At the SevenNet-0 (machine-learned potential) level, a Sc4Pt2Ag(10-11) slab (space group R-3m) (7.9 Å thick film) shows a surface energy γ of 1.06 J m-2.
According to r2SCAN+SOC, a HfPdCu(110) slab (space group I4mm) (9.5 Å thick film) (remark: doubtful: it includes the strain energy of another functional's geometry) has a surface energy γ of 1.71 J m-2.